Calculated properties

H on Se's site in zinc-blende ZnSe in F-43m (charge +1, H relaxed off the site, no free-carrier scattering, 1e20 defects/cm³) was studied in HSE06 (partly with r2SCAN force constants) + T-matrix and Boltzmann transport (remark: the same calculation in r2SCAN missed its lab check on dopants that give free carriers; the defect's scattering is probably a little low), where its lattice thermal conductivity (T = 300 K, boundary mean free path Λb = 20 nm) equals 2.99 W/m·K, its lattice thermal conductivity (T = 300 K, boundary mean free path Λb = 100 nm) equals 4.83 W/m·K and its lattice thermal conductivity (T = 300 K, boundary mean free path Λb = 1000 nm) equals 7.14 W/m·K.
Iron at an interstitial site (Fe_{i}) in β-Si3N4 (charge state 0, 2 unpaired spins, defect concentration 1e20 cm⁻³, isotropic average) was studied in r2SCAN + T-matrix and Boltzmann transport (remark: this method missed its lab check; leaves out scattering by the defect's spin or reorientation; may not be converged in the phonon mesh; this method makes the pure crystal's conductivity far too high; rough, as an atom is too loosely held to be harmonic), where its lattice thermal conductivity (T = 300 K, boundary mean free path Λb = 20 nm) equals 20.5 W/m·K, its lattice thermal conductivity (T = 300 K, boundary mean free path Λb = 100 nm) equals 46.8 W/m·K and its lattice thermal conductivity (T = 300 K, boundary mean free path Λb = 1000 nm) equals 90.4 W/m·K.
Within r2SCAN + T-matrix and Boltzmann transport, a calcium-for-carbon substitution (CaC) in zinc-blende SiC (+2 charge state, Ca displaced from the lattice site on relaxation, without phonon–carrier scattering) (remark: this method missed its lab check on dopants that give free carriers; the defect's scattering is probably a little low; may not be converged in the phonon mesh) is found to have a κph (T = 300 K, n_def = 1 × 10¹⁷ cm⁻³) of 502 W/m·K, a phonon thermal conductivity at room temperature and a defect density of 1 × 10¹⁸ cm⁻³ of 477 W/m·K, a lattice thermal conductivity at room temperature for a defect concentration of 1 × 10¹⁹ cm⁻³ of 366 W/m·K and a κ_latt(300 K) at a defect concentration of 1×10²⁰ cm⁻³ of 190 W/m·K.
Within PBEsol (partly with r2SCAN force constants) + T-matrix and Boltzmann transport, a vacancy on O's site in monoclinic ZrO2 in P21/c (fourfold O site, neutral, 1e20 defects/cm³, axes a < b < c) (remark: the same calculation in r2SCAN missed its lab check; the host's anharmonic force constants fit less well than usual; a lower structure may have been missed; this charge state may not be the stable one) is found to have a κL along a at room temperature of 10.0 W/m·K, a κph (∥ b, T = 300 K) of 11.9 W/m·K and a κ_lat normal to the ab plane at room temperature of 8.92 W/m·K.
A niobium-for-indium substitution (NbIn) in ZB InAs (charge state +1, 1 unpaired electron, free-carrier scattering neglected, defect concentration 1 × 10²⁰ cm⁻³) was studied in r2SCAN + T-matrix and Boltzmann transport (remark: this method missed its lab check on dopants that give free carriers; the defect's scattering is probably a little low; leaves out scattering by the defect's spin or reorientation; the host's gap nearly or wholly closes in this functional; sensitive to a small gap between the defect's levels), where its lattice thermal conductivity (T = 300 K, boundary mean free path Λb = 20 nm) equals 2.72 W/m·K, its lattice thermal conductivity (T = 300 K, boundary mean free path Λb = 100 nm) equals 5.39 W/m·K and its lattice thermal conductivity (T = 300 K, boundary mean free path Λb = 1000 nm) equals 9.90 W/m·K.
Si on Te's site in ZnTe in F-43m (charge -2, no free-carrier scattering, 1e20 defects/cm³) was studied in r2SCAN + T-matrix and Boltzmann transport (remark: this method missed its lab check on dopants that give free carriers; the defect's scattering is probably a little low; the change in the bonds probably reaches beyond the atoms calculated), where its lattice thermal conductivity (T = 300 K, boundary mean free path Λb = 20 nm) equals 2.53 W/m·K, its lattice thermal conductivity (T = 300 K, boundary mean free path Λb = 100 nm) equals 5.05 W/m·K and its lattice thermal conductivity (T = 300 K, boundary mean free path Λb = 1000 nm) equals 9.88 W/m·K.
N on Sb's site in AlSb in F-43m (charge -1, 1 unpaired electron, no free-carrier scattering, 1e20 defects/cm³) was studied in r2SCAN + T-matrix and Boltzmann transport (remark: this method missed its lab check on dopants that give free carriers; the defect's scattering is probably a little low; leaves out scattering by the defect's spin or reorientation), where its lattice thermal conductivity (T = 300 K, boundary mean free path Λb = 20 nm) equals 3.94 W/m·K, its lattice thermal conductivity (T = 300 K, boundary mean free path Λb = 100 nm) equals 7.77 W/m·K and its lattice thermal conductivity (T = 300 K, boundary mean free path Λb = 1000 nm) equals 14.4 W/m·K.
Within HSE06 (partly with r2SCAN force constants) + T-matrix and Boltzmann transport, a carbon-for-indium substitution (CIn) in hexagonal InN (q = +1, C displaced from the lattice site, without electron-phonon scattering, isotropic average) (remark: the same calculation in r2SCAN missed its lab check on dopants that give free carriers; the defect's scattering is probably a little low; rough, as it's largely extrapolated to long waves; from a small supercell, whose images affect the defect strongly; rough, as an atom is too loosely held to be harmonic) is found to have a 300 K lattice thermal conductivity at a defect density of 1E21 cm-3 of 4.37 W/m·K.
Li on In's site in bixbyite In2O3 in Ia-3 (C2-symmetric In site, charge +1, 1 unpaired electron, no free-carrier scattering, 1e20 defects/cm³) was studied in r2SCAN + T-matrix and Boltzmann transport (remark: this method missed its lab check on dopants that give free carriers; leaves out scattering by the defect's spin or reorientation; rough, as an atom is too loosely held to be harmonic), where its κ_lat at room temperature with the defects modeled as pure mass disorder equals 12.8 W/m·K.
Within PBEsol (partly with r2SCAN force constants) + T-matrix and Boltzmann transport, Cr on Mg's site in MgO in Fm-3m (neutral, 4 unpaired electrons, 1e20 defects/cm³) (remark: the same calculation in r2SCAN missed its lab check; leaves out scattering by the defect's spin or reorientation; may not be converged in the phonon mesh; sensitive to a small gap between the defect's levels) is found to have a κ_lat at room temperature with the defects modeled as pure mass disorder of 47.8 W/m·K and a κ_lat at room temperature with the defect modeled as a pure force-constant perturbation of 48.3 W/m·K.
Within PBEsol (partly with r2SCAN force constants) + T-matrix and Boltzmann transport, B on In's site in ZnInGaO4 in R3m (ordered model, charge +3, 1 unpaired electron, B relaxed off the site, no free-carrier scattering, 1e20 defects/cm³, averaged over directions) (remark: the same calculation in r2SCAN missed its lab check on dopants that give free carriers; the defect's scattering is probably a little low; leaves out scattering by the defect's spin or reorientation; the real, disordered material conducts heat much less well) is found to have a κ_lat at room temperature with the defect modeled as a pure force-constant perturbation of 13.9 W/m·K.
Fluorine at an interstitial site (F_{i}) in hexagonal GaN (q = +1, defect density 1×10²⁰ cm⁻³, without phonon-carrier scattering, orientational average) was studied in r2SCAN + T-matrix and Boltzmann transport (remark: this method missed its lab check on dopants that give free carriers; the defect's scattering is probably a little low; rough, as an atom is too loosely held to be harmonic; its structure depends on the supercell's size), where its κ_lat at room temperature with defect-induced IFC changes alone (defect mass set to zero) equals 106 W/m·K.
A niobium-for-gallium substitution (NbGa) in beta-Ga2O3 (octahedrally coordinated Ga site, +1 charge state, 1 unpaired electron, free-carrier scattering excluded, defect density 1×10²⁰ /cm³, average over crystal directions) was studied in r2SCAN + T-matrix and Boltzmann transport (remark: this method missed its lab check on dopants that give free carriers; the defect's scattering is probably a little low; leaves out scattering by the defect's spin or reorientation), where its κ_lat at room temperature with the defect modeled as a pure force-constant perturbation equals 17.3 W/m·K.
Within PBEsol (partly with r2SCAN force constants) + T-matrix and Boltzmann transport, tungsten at an interstitial site (W_{i}) in cubic BAs (charge state 0, 1×10²⁰ defects per cm³) (remark: the same calculation in r2SCAN missed its lab check; from a small supercell, whose images affect the defect strongly; the force constants are rough) is found to have a κ_lat at room temperature with defect-induced IFC changes alone (defect mass set to zero) of 92.7 W/m·K.
Within HSE06 (partly with r2SCAN force constants) + T-matrix and Boltzmann transport, cobalt at an interstitial site (Co_{i}) in 2H-AlN (q = +1, S = 2/2, n_def = 1×10²⁰ cm⁻³, without phonon–carrier scattering, orientational average) (remark: the same calculation in r2SCAN missed its lab check on dopants that give free carriers; the defect's scattering is probably a little low; leaves out scattering by the defect's spin or reorientation) is found to have a lattice thermal conductivity (T = 300 K, boundary mean free path Λb = 20 nm) of 27.7 W/m·K, a lattice thermal conductivity (T = 300 K, boundary mean free path Λb = 100 nm) of 56.5 W/m·K and a lattice thermal conductivity (T = 300 K, boundary mean free path Λb = 1000 nm) of 95.5 W/m·K.
Boron at an interstitial site (B_{i}) in cubic GaP (+1 charge state, 1 × 10²⁰ defects per cm³, excluding phonon scattering by free carriers) was studied in PBEsol (partly with r2SCAN force constants) + T-matrix and Boltzmann transport (remark: the same calculation in r2SCAN missed its lab check on dopants that give free carriers; the defect's scattering is probably a little low; from a small supercell, whose images affect the defect strongly), where its κ_lat at room temperature with defect-induced IFC changes alone (defect mass set to zero) equals 25.6 W/m·K.
A copper-for-tin substitution (CuSn) in rutile SnO2 in P42/mnm, #136 (1 × 10^20 defects per cm^3, each with charge -1 and 2 unpaired electrons, no phonon scattering by free carriers) was studied in PBEsol (partly with r2SCAN force constants) + T-matrix and Boltzmann transport (remark: the same calculation in r2SCAN missed its lab check on dopants that give free carriers; the defect's scattering is probably a little low; leaves out scattering by the defect's spin or reorientation), where its κ_lat perpendicular to c at room temperature equals 28.6 W/m·K and its κph(300 K) along c equals 40.4 W/m·K.
Within HSE06 (partly with r2SCAN force constants) + T-matrix and Boltzmann transport, N on O's site in wurtzite ZnO in P63mc (charge +1, 2 unpaired electrons, no free-carrier scattering, 1e20 defects/cm³, averaged over directions) (remark: the same calculation in r2SCAN missed its lab check on dopants that give free carriers; leaves out scattering by the defect's spin or reorientation; from a small supercell, whose images affect the defect strongly) is found to have a κ_lat at room temperature with the defects modeled as pure mass disorder of 54.1 W/m·K.
Within PBEsol (partly with r2SCAN force constants) + T-matrix and Boltzmann transport, a boron-for-phosphorus substitution (BP) in zinc-blende InP (charge q = 0, 2S = 2, n_def = 1×10²⁰ cm⁻³) (remark: the same calculation in r2SCAN missed its lab check; leaves out scattering by the defect's spin or reorientation; rough, as its electronic state depends on the k-points; sensitive to a small gap between the defect's levels) is found to have a lattice thermal conductivity (T = 300 K, boundary mean free path Λb = 20 nm) of 3.23 W/m·K, a lattice thermal conductivity (T = 300 K, boundary mean free path Λb = 100 nm) of 6.59 W/m·K and a lattice thermal conductivity (T = 300 K, boundary mean free path Λb = 1000 nm) of 12.6 W/m·K.
A phosphorus-for-oxygen substitution (PO) in monoclinic HfO2 in P21/c, #14 (threefold-coordinated O site, -1 charge state, off-center P, free-carrier scattering neglected, defect concentration 1×10²⁰ cm⁻³, directionally averaged) was studied in HSE06 (partly with r2SCAN force constants) + T-matrix and Boltzmann transport (remark: the same calculation in r2SCAN missed its lab check on dopants that give free carriers; the defect's scattering is probably a little low; the host's anharmonic force constants fit less well than usual), where its κ_lat at room temperature with the defect modeled as a pure force-constant perturbation equals 10.1 W/m·K.
A tungsten-for-gallium substitution (WGa) in zinc-blende GaSb in F-43m, #216 (1 × 10^20 defects per cm^3, each with charge +1 and 2 unpaired electrons, no phonon scattering by free carriers) was studied in PBEsol (partly with r2SCAN force constants) + T-matrix and Boltzmann transport (remark: the same calculation in r2SCAN missed its lab check on dopants that give free carriers; the defect's scattering is probably a little low; leaves out scattering by the defect's spin or reorientation; the host's gap nearly or wholly closes in this functional), where its lattice thermal conductivity (T = 300 K, boundary mean free path Λb = 20 nm) equals 3.07 W/m·K, its lattice thermal conductivity (T = 300 K, boundary mean free path Λb = 100 nm) equals 5.60 W/m·K and its lattice thermal conductivity (T = 300 K, boundary mean free path Λb = 1000 nm) equals 9.46 W/m·K.
A chromium-for-germanium substitution (CrGe) in zinc-blende GeSi in F-43m, #216 (ordered model, q = -1, spin moment 3 μB, without phonon-carrier scattering, n_def = 1×10²⁰ cm⁻³) was studied in r2SCAN + T-matrix and Boltzmann transport (remark: this method missed its lab check on dopants that give free carriers; leaves out scattering by the defect's spin or reorientation; rough, as its electronic state depends on the k-points; the real, disordered material conducts heat much less well), where its lattice thermal conductivity (T = 300 K, boundary mean free path Λb = 20 nm) equals 7.50 W/m·K, its lattice thermal conductivity (T = 300 K, boundary mean free path Λb = 100 nm) equals 14.2 W/m·K and its lattice thermal conductivity (T = 300 K, boundary mean free path Λb = 1000 nm) equals 20.0 W/m·K.
Within PBEsol (partly with r2SCAN force constants) + T-matrix and Boltzmann transport, silicon at an interstitial site (Si_{i}) in alpha-Al2O3 in R-3c, #167 (q = +2, defect density 1×10²⁰ cm⁻³, without phonon-carrier scattering, orientational average) (remark: the same calculation in r2SCAN missed its lab check on dopants that give free carriers; the defect's scattering is probably a little low) is found to have a lattice thermal conductivity (T = 300 K, boundary mean free path Λb = 20 nm) of 8.98 W/m·K, a lattice thermal conductivity (T = 300 K, boundary mean free path Λb = 100 nm) of 13.3 W/m·K and a lattice thermal conductivity (T = 300 K, boundary mean free path Λb = 1000 nm) of 19.5 W/m·K.
A substitutional magnesium impurity (MgC) in cubic diamond (C) (uncharged, 2 unpaired e⁻) was studied in r2SCAN + T-matrix and Boltzmann transport (remark: this method missed its lab check; leaves out scattering by the defect's spin or reorientation; rough, as it's largely extrapolated to long waves; rough, as its spin state depends on the k-points; rough, as a distortion around the defect is nearly unstable; sensitive to a small gap between the defect's levels), where its 300 K lattice thermal conductivity at a defect density of 1E21 cm-3 equals 53.0 W/m·K.